La2AgZn4Ga3 (P-4m2, tetragonal) by r2SCAN meta-GGA => interband ε2 at 0.5 eV 71, interband ε2 at 0.75 eV 37, interband ε2 at 1 eV 29, interband ε2 at 1.25 eV 23, interband ε2 at 1.5 eV 21, interband ε2 at 2 eV 21
Rh2PdZn3 (Cmmm, orthorhombic) by r2SCAN meta-GGA => reflectivity at 450 nm 52 %, reflectivity at 550 nm 53 %, reflectivity at 633 nm 54 %, reflectivity at 650 nm 54 %
Y6BTe5 (C2/m) by r2SCAN+rVV10 => cell volume per atom 27.6 Å³ per atom
Sc2Zr2Zn (I4/mmm) by r2SCAN meta-GGA => net spin moment 0.00 Bohr magnetons per atom
EuVF6 (R-3, rhombohedral) by r2SCAN+U => density of states at the Fermi level 0.61 per eV per atom
ScInGe (Cmcm) by r2SCAN meta-GGA => cell volume per atom 20.8 Å³ per atom
Sc2GeTe (R-3m, rhombohedral) by r2SCAN meta-GGA => interband ε2 at 0.5 eV 3.8, interband ε2 at 0.75 eV 7.3, interband ε2 at 1 eV 14, interband ε2 at 1.25 eV 19, interband ε2 at 1.5 eV 19, interband ε2 at 2 eV 14
Mg11Mn2O13 (Immm, orthorhombic) by r2SCAN+U => cell volume per atom 9.6 Å³ per atom
BaCuFeF7 (C2, monoclinic) by r2SCAN+U shifted to the HSE06 gap => index of refraction at 589 nm almost perpendicular to the ab-plane 1.55, RI at 589 nm (along b) 1.55, 589 nm refractive index along an indicatrix axis inclined at 8° to a 1.58
La3PtSi3 (Imm2, orthorhombic) by r2SCAN meta-GGA => elastic shear modulus 34.2 GPa, modulus of elasticity 89.0 GPa, Poisson ratio (ν) 0.30, mass density 6.74 g/cc, inverse volume compressibility 74.9 GPa, universal anisotropy index A^U 0.26
CuV2Te2O10 (P-1, triclinic) by r2SCAN+U => mean Bader effective charge QB of Cu 1.34 e, mean Bader effective charge QB of V 2.34 e, mean Bader effective charge QB of Te 2.48 e, mean Bader effective charge QB of O -1.10 e
Sc2Pd9Pt (P4/mmm, tetragonal) by r2SCAN meta-GGA => wavelength of the dip in R(λ) 630 nm, R_min at the reflectivity dip 47 %
Ba4In3Ge (Pmm2) by r2SCAN meta-GGA => product of resistivity and electron mean free path along the least favourable axis 610 ×10⁻¹⁶ Ω m²
LaPtCuAl5 (Imm2, orthorhombic) by r2SCAN meta-GGA => number of electrons in occupied 3d states per Cu atom 9.7, occupied Cu 3d band center relative to the Fermi level -4.17 eV, number of electrons in occupied 3p states per Al atom 2.2, occupied Al 3p band center relative to the Fermi level -3.74 eV
AcCoAsO6 (C2, monoclinic) by r2SCAN+U => mean Bader effective charge QB of Co 1.69 e, mean Bader effective charge QB of Ac 2.43 e, mean Bader effective charge QB of As 2.87 e, mean Bader effective charge QB of O -1.17 e
FePd5As (P4/mmm) by r2SCAN meta-GGA => cell volume per atom 15.3 Å³ per atom
SiBr2 (C2/c, monoclinic) by r2SCAN+rVV10 => number of electrons in occupied 3p states per Si atom 2.4, number of electrons in occupied 4p states per Br atom 5.3, centre of gravity of the occupied Br 4p states with respect to the top of the valence band -2.39 eV
CoPdPtAu (P4mm, tetragonal) by r2SCAN meta-GGA => density of states at the Fermi level 0.54 per eV per atom
Np(BF4)3 (P6_3/m, hexagonal) by r2SCAN+U => mean Bader effective charge QB of Np 2.50 e, mean Bader effective charge QB of B 2.52 e, mean Bader effective charge QB of F -0.84 e
Ag6OsF12 (R-3, rhombohedral) by r2SCAN meta-GGA => dNN(Os–F) 1.90 Å, dNN(Ag–F) 2.20 Å
orthorhombic TcF6 by r2SCAN+rVV10 => mean Bader effective charge QB of Tc 2.96 e, mean Bader effective charge QB of F -0.49 e
Ag2Zn3Al2 (C2/m, monoclinic) by r2SCAN meta-GGA => number of electrons in occupied 4d states per Ag atom 9.8, occupied Ag 4d band center relative to the Fermi level -5.46 eV, number of electrons in occupied 3d states per Zn atom 10, occupied Zn 3d band center relative to the Fermi level -7.92 eV, number of electrons in occupied 3p states per Al atom 2.9, occupied Al 3p band center relative to the Fermi level -4.21 eV
HfPd6Zn (P4/mmm, tetragonal) by r2SCAN meta-GGA => electric field gradient (EFG) Vzz at hafnium nuclei -7.06 ×10²¹ V/m², EFG asymmetry (Hf) 0.00, magnitude of CQ(Hf) 575 MHz, highest nuclear quadrupole resonance frequency of hafnium 123 MHz, electric field gradient (EFG) Vzz at zinc nuclei 0.80 ×10²¹ V/m², EFG asymmetry (Zn) 0.00
Ca2PdO3 (Immm) by r2SCAN meta-GGA => bandgap pressure coefficient αP 1.5 meV/GPa, theoretical ∂Eg/∂(ln V) -0.18 eV, theoretical aV (lowest direct gap) -1.42 eV, inverse volume compressibility 116 GPa
YCuSi (I4_1md, tetragonal) by r2SCAN meta-GGA => incompressibility 104 GPa
Li2CePmSe4 (P2/m, monoclinic) by HSE06 hybrid DFT (remark: 4f levels left out) => theoretical min. direct gap 2.34 eV
Rb3Tl3BaI8 (R-3m) by r2SCAN+rVV10 => dNN(Ba–I) 3.44 Å, dNN(Tl–I) 3.50 Å, dNN(Rb–I) 3.62 Å
La2RuAl3 (P6_3/mmc, hexagonal) by r2SCAN meta-GGA => product of resistivity and electron mean free path along the least favourable axis 40.4 ×10⁻¹⁶ Ω m²
Tm(OH)2Cl (P2_1/m, monoclinic) by r2SCAN+rVV10 => C11 126 GPa, C12 51.7 GPa, C13 21.4 GPa, C22 172 GPa, C23 42.9 GPa, C33 101 GPa
Ni3PtO (Pm-3m, cubic) by r2SCAN meta-GGA => interband ε2 at 3 eV 12, interband ε2 at 5 eV 6.0
orthorhombic NdFeO3 by r2SCAN+U => mean Bader effective charge QB of Nd 2.21 e, mean Bader effective charge QB of Fe 1.89 e, mean Bader effective charge QB of O -1.36 e
Nb3Mo2Fe (Cmmm, orthorhombic) by r2SCAN meta-GGA => elastic shear modulus 68.7 GPa, modulus of elasticity 185 GPa, Poisson ratio (ν) 0.35, mass density 9.04 g/cc, inverse volume compressibility 199 GPa, universal anisotropy index A^U 0.76